Calculated properties

formula & space group & functional & result \\
\hline
Y$_2$Co$_3$RuGe$_4$ & P$\bar{4}$m2, #115 & DFT (r2SCAN) & density ρ 7.647 g/cm³; average nearest-neighbor distance ⟨d$_{NN}$⟩ 2.502 Å; a-axis length 4.054 Å; unit cell dimension c 9.858 Å; average distance from the Y site to its 22 nearest neighbors 3.372 Å \\
Zn$_2$Cd$_4$Se$_3$Te$_3$ & Cm, #8 & hybrid DFT (HSE06) & density ρ 5.547 g/cm³; average nearest-neighbor distance ⟨d$_{NN}$⟩ 2.595 Å; a-axis length 7.615 Å; b-axis length 13.20 Å; unit cell dimension c 7.586 Å; angle between the a and c axes of the conventional cell 109.5 degrees \\